Simulation summary

crystal  symmetry  theory  result
Ba7La16Cu4MgPt4O40  P1  r²SCAN+U  calculated density 7.23 g/cm^3; decomposition energy (negative if stable) 42 meV/atom
CaIr2O6  P-31m  r²SCAN  calculated density 7.46 g/cm^3; decomposition energy (negative if stable) 15 meV/atom; crystal binding energy relative to isolated atoms 5.11 eV atom⁻¹
Nb3Cu2  I4/mmm, tetragonal  PBEsol  calculated density 8.81 g/cm^3; decomposition energy (negative if stable) 58 meV/atom; Fermi-level density of states 0.64 per eV per atom
K3AgF6  P2_1/c, monoclinic  r²SCAN  calculated density 3.23 g/cm^3; decomposition energy (negative if stable) -13 meV/atom; crystal binding energy relative to isolated atoms 3.41 eV atom⁻¹
Ni2V8O15  C2/c, monoclinic  r²SCAN+U  calculated density 5.10 g/cm^3; decomposition energy (negative if stable) 19 meV/atom; Fermi-level density of states 0.14 per eV per atom
CaBi2Te4  R-3m, rhombohedral  vdW-DF-cx  calculated density 6.87 g/cm^3; decomposition energy (negative if stable) 23 meV/atom
BiInO4  P2/c, monoclinic  r²SCAN  calculated density 8.21 g/cm^3; decomposition energy (negative if stable) 31 meV/atom; crystal binding energy relative to isolated atoms 3.94 eV atom⁻¹
CdGa10O16  R3m, rhombohedral  r²SCAN  calculated density 6.11 g/cm^3; decomposition energy (negative if stable) 27 meV/atom; crystal binding energy relative to isolated atoms 4.74 eV atom⁻¹
ordered Mg0.8Cd0.2Te  P3m1, trigonal  r²SCAN+rVV10  calculated density 4.18 g/cm^3; decomposition energy (negative if stable) 1 meV/atom; crystal binding energy relative to isolated atoms 3.04 eV atom⁻¹
TaMoO5  C2/c, monoclinic  r²SCAN+U  calculated density 6.98 g/cm^3; decomposition energy (negative if stable) 58 meV/atom
Sr2Cu3O5  Cmmm, orthorhombic  r²SCAN  calculated density 5.63 g/cm^3; decomposition energy (negative if stable) 7 meV/atom; crystal binding energy relative to isolated atoms 4.65 eV atom⁻¹
Sc3Zr5N8  R-3m, rhombohedral  r²SCAN  calculated density 6.19 g/cm^3; decomposition energy (negative if stable) 8 meV/atom; crystal binding energy relative to isolated atoms 6.98 eV atom⁻¹; Fermi-level density of states 0.24 per eV per atom